DFT results

[r²SCAN] Co1 Pt2 Sc4 Zn1 in R-3m (remark: metallic, and in good metals electrons carry most of the heat): B/G = 2.34, longitudinal sound velocity = 4.80 km/s, transverse speed of sound = 2.51 km/s, mean sound speed = 2.80 km/s, Θ_D = 322 K, κ_min = 0.81 W/m-K
[r²SCAN] La2RhPt3Al4 in P-4m2: incompressibility = 127 GPa